[RPBE//rev-vdW-DF2] AlCl overlayer on the Al/Cu-terminated θ-CuAl2(101) surface, 1.41 nm² cell (remark: not checked against measurements; lies above a mixture of thinner and denser layers in rev-vdW-DF2): average adsorption energy per adsorbate at a coverage of 2.8 nm⁻² (negative if bound) = -1.64 eV
[r²SCAN] iridium (Ir) (Fm-3m), cleavage through a sheet of Os on Ir sites in the (111) plane, 3.91 Os per nm² or 1 per 4 primitive cells of the plane, neutral cell, cut between atomic planes 2.22 Å apart, with Os in the crystal before cleaving: q_Bader(Os) = 0.32 e, shortest Os-Ir interatomic distance = 2.706 angstrom, length increase ΔL perpendicular to the sheet = 0.03 angstrom
[PBEsol on r2SCAN geometries] AlOs (Pm-3m), Ru_{Os}, rich limits set by the pure elements or spontaneous vacancies, ignoring other compounds (remark: not checked against measurements): defect formation energy of dissolved Ru, Os-rich chemical potentials, bulk Ru reference = -0.54 eV, defect formation energy of dissolved Ru, Al-rich chemical potentials, bulk Ru reference = -1.24 eV
[r2SCAN+rVV10] adsorbate-free InAs(110), band of the In-Cl stretch of Cl bonded to In (one mode per cell) at the reacting site after the step HfCl4 → HfCl3* + Cl*, 1.6 nm² cell (remark: noisy force constants; the product may have lower forms): harm. freq. = 317 cm-1
[DD-PBE0 on HSE06 geometries] zinc-blende GaP (F-43m), Si on Ga's site next to Si on Ga's site, charge +1, spin 1/2, about C2v symmetry, nucleus: P with 4 Ga at 2.34 to 2.36 Å, 5.9 Å from the atom with the most spin, mean of 2 alike: site spin magnetisation (Voronoi-cell integration) = 0.022 electrons
[r2SCAN on HSE06 geometries] gallium nitride (GaN), Be_{i}-Mn_{Ga} pair, charge +1, spin 5/2, about Cs symmetry, nucleus: Ga with 4 N at 1.91 to 1.96 Å, 3.18 Å from the atom with the most spin, mean of 2 alike: e²qQ/h for ⁶⁹Ga = 9.49 MHz, site spin magnetisation (Voronoi-cell integration) = 0.010 electrons
[r²SCAN] aluminum nitride (AlN), Sb_{N}, net spin 2 μB at charge +2 and 1 μB at charge +1 (remark: the spin is unsure; such values missed their lab check): energy released on relaxing charge state +2 from the equilibrium geometry of charge state +1 to its own = 0.59 eV, mean number of phonons emitted (Huang–Rhys factor) on relaxing in charge state +2 from the charge +1 geometry = 10, effective vibrational energy ħΩ of the charge +2 state along the +2/+1 configuration coordinate = 45 meV, energy released on relaxing charge state +1 from the equilibrium geometry of charge state +2 to its own = 0.64 eV, mean number of phonons emitted (Huang–Rhys factor) on relaxing in charge state +1 from the charge +2 geometry = 11, effective vibrational energy ħΩ of the charge +1 state along the +2/+1 configuration coordinate = 48 meV
[r²SCAN] zinc-blende GaAs (F-43m), Mg on Ga's site next to Si on Ga's site, charge 0, Cs symmetry, atom: the defect's Si, with 4 As as neighbours: on-site force constant along the stiffest axis (all other atoms fixed) = 13.1 eV/Å², second-largest eigenvalue of the single-atom Hessian (all other atoms frozen) = 12.1 eV/Å², self-force constant along the softest principal axis with the rest of the lattice frozen = 11.6 eV/Å²
[HSE06 ΔSCF] amorphous SiO2 with an amorphous HfO2 overlayer, O atom (bonded to 1 H at 0.98 Å, 1 Si at 1.66 Å and 1 Hf at 2.35 Å; bonded to the added H; 0.7 Å into the amorphous SiO2 from the interface) at interstitial H (charge +1; 0.9 Å into the amorphous SiO2 from the interface) in a stack (remark: atoms' shifts narrowly missed their lab check; one small model of the interface; includes this model's interface dipole): O 1s XPS peak shift toward higher binding energy from the average position inside the amorphous HfO2 before the defect is introduced = 3.10 eV
[ωB97M-V//ωB97X-D3(BJ)] gas-phase ion-pair formation e⁻ + SbH2(OtBu) → SbH(OtBu)⁺ + H⁻ + e⁻ (remark: not checked against measurements): thermochemical onset at 0 K = 9.35 eV
[HSE06 on r2SCAN geometries] amorphous In-Zn oxide (In:Zn = 1:5), O atom (bonded to 1 In and 2 Zn; 3.74 Å from the defect) at interstitial H (charge +1; as a hydroxyl; nearest metals Zn at 2.4 Å, Zn at 2.5 Å, Zn at 2.5 Å, Zn at 2.6 Å and In at 2.7 Å) (remark: such values missed their lab check; a learned potential made the glass): ¹⁷O quadrupole coupling constant (C_Q) = 5.42 MHz
[HSE06 at r2SCAN's lattice] beta-gallium oxide, Hf_{Ga}-Be_{Ga} pair, charge 0, at a 6-fold site of Ga and a 4-fold site of Ga, C1 symmetry: average distance between the defect Be atom and 2 neighboring O atoms = 1.650 angstrom